First-principles data

| compound | space group | case | theory | remark | result |
|---|---|---|---|---|---|
| a-InGaZnO4 model prepared by cooling at 3 K/ps | - | O atom (neighbours Ga at 1.86 Å (which has 5 O), In at 2.10 Å (5 O), In at 2.10 Å (5 O); 2.57 Å from the defect) at an O vacancy (charge 0; the missing O was bonded to 3 In and 1 Zn; nearest metals In at 1.4 Å, In at 2.0 Å, In at 2.7 Å, Zn at 2.7 Å and Ga at 3.1 Å), broadening = 1 eV, energy calibrated to expt. ZnO peak | r²SCAN with a full core hole | not checked against measurements; a learned potential made the glass; it may ionize in a larger cell | peak cross-section of the O K-edge absorption (1st of 3 peaks) 0.68 Mb; peak cross-section of the O K-edge absorption (2nd of 3 peaks) 0.78 Mb; peak cross-section of the O K-edge absorption (3rd of 3 peaks) 0.75 Mb |
| diamond(100)(2×1) with each dimer atom capped by one H | - | etch step (*C)2(*CH)CH + I(g) → (*C)2(*CH)C• + HI(g) (I• taking H), periodic surface cell, 1.01 nm² in area | HSE06-D3(BJ)//r²SCAN+rVV10 with a CCSD(T) cluster correction | not checked against measurements; the gas has taken charge in one state, which semilocal DFT tends to put too low; without the halogen atom's spin-orbit coupling | adsorption energy before reaction (negative if bound) -0.36 eV |
| unsupported (101) nanosheet comprising 6 cationic layers of t-ZrO2 (P42/nmc) | - | bare surfaces, dopants in the topmost cation plane, 1 La_Zr and 1 F_O per 45 Å² cell, indexing cell 3.6 × 3.6 × 5.2 Å | r²SCAN+rVV10 | not checked against measurements; the k-mesh can miss a band edge | ionisation energy (face near the dopants) 6.72 eV; ionisation energy (far face) 7.15 eV; electron affinity (face near the dopants) 2.48 eV; electron affinity (far face) 2.91 eV; computed band gap (counting any surface states) 4.2 eV |
| bare (001)-oriented monoclinic HfO2 surface | - | ordered monolayer of the phosphonic acid C7H9O3P (R-PO(OH)2 → RPO3H* + H*, R = benzyl, H* on a surface anion), surface density 2.53 molecules per nm², 2 in each cell | r²SCAN+rVV10 on rev-vdW-DF2 geometries | this kind of calculation missed its lab check; such changes were mostly too negative; the surface may rebuild to a lower form; protons moved, so the layer isn't quite the equation's product; includes a rearrangement of the surface | change in work function on coating (the step in the vacuum level, with no band bending) -1.83 eV |
| beta-silicon nitride | - | Hg on the Si site (Hg_Si), charge +1, spin 3/2, about C1 symmetry, nucleus: N with 2 Si at 1.71 to 1.73 Å and 1 Hg at 2.06 Å, 3.45 Å from the atom with the most spin | r²SCAN on HSE06 geometries | the ground state is unsure; in a test radical the isotropic part was over 25% off the all-electron value | isotropic ¹⁴N hyperfine coupling a 9.96 MHz; axial ¹⁴N hyperfine coupling b (A∥ = a + 2b) 6.85 MHz |
| Ni(C7H18P2)2 in the solid state (where C7H18P2 has the SMILES string CP(C)CCCP(C)C) | - | molecular crystal, SG C2/c, 2 f.u./primitive cell | rev-vdW-DF2 | - | density 1.281 g/cm³; lattice constant along the unique axis 9.628 Å |
| non-crystalline In–Ga–Zn oxide with [In]:[Ga]:[Zn] = 10:1:1 | - | Zn atom (bonded to 4 O; 3.82 Å from the defect) at an O vacancy (charge 0; the missing O was bonded to 3 In and 1 Ga; nearest metals Ga at 1.5 Å, In at 2.2 Å, In at 2.2 Å, In at 2.8 Å and In at 3.6 Å) | DFT-r2SCAN | such values missed their lab check; a learned potential made the glass; the structure isn't a minimum in HSE06; includes a lasting rearrangement of the glass | quadrupole coupling C_Q of ⁶⁷Zn 25.8 MHz; field-gradient asymmetry η 0.79 |
| polar o-phase (Pca21) ZrO2 (101) film with 8 layers of metal ions and vacuum on both sides | - | polar axis: c, cell: 1x2 (74 Å²), positive face: F⁻ added, negative face: F replaces O, 3 of each per cell | r²SCAN+rVV10 | not checked against measurements; the bare film is only metastable | change in ionisation energy from the bare film (from the bulk band edge, mean of both faces) 0.62 eV |
| bare Ni(111) | - | reaction Ti(NMe2)4 → Ti(NMe2)3* + NMe2* (dissociative adsorption), 0.83 nm² cell | RPBE//r²SCAN+rVV10 | not checked against measurements | adsorption energy before reaction (negative if bound) 1.39 eV; reaction energy (from the separated reactants to the product) 1.45 eV; reaction energy (from the separated reactants to the product, at the best site found) 1.22 eV |
| amorphous In-Ga-O with In:Ga = 1:5 | - | Ga atom (with a share of the trapped electrons; neighbours O at 1.94, 2.00, 2.01 and 2.20 Å; nearest metal Ga at 2.54 Å; 3.38 Å from the defect) at interstitial H (charge -1; as a hydroxyl; nearest metals Ga at 2.4 Å, Ga at 2.5 Å, Ga at 2.5 Å, Ga at 2.7 Å and Ga at 2.8 Å) | DFT-r2SCAN | not checked against measurements; a learned potential made the glass; metals trap two of the electrons, and in HSE06 such forms are almost never as stable as charge +1; without the cell's charged background, about 0.2 eV higher per unit of positive charge; with the core hole its sign may differ | initial-state Ga 1s binding-energy shift (relative to its element's mean in the defect-free film) 0.24 eV; initial-state Ga 1s binding-energy shift (relative to the same atom without the defect) -0.08 eV |
| TiN (titanium nitride) | No. 225 | Cd diffusion by exchange with a vacancy, on the N sublattice, in a pair with one N vacancy | DFT-r2SCAN | this method missed its lab check | activation energy of diffusion at a fixed vacancy concentration 3.26 eV |
| an O vacancy near the interface of amorphous Al2O3 on SnO(001) | - | 1.7 Å into the amorphous Al2O3 from interface 1, total charge 0, reaction: the O vacancy + H2 → 2 H on its cations | HISS + transition-state theory with a kT/h prefactor | one path at one site in one model; not checked against measurements | log10 of the zero-point-corrected forward rate per second (at 125 °C) 1.1; log10 of the zero-point-corrected forward rate per second (at 400 °C) 6.2; log10 of the zero-point-corrected reverse rate per second (at 125 °C) -9.5; log10 of the zero-point-corrected reverse rate per second (at 400 °C) -0.1 |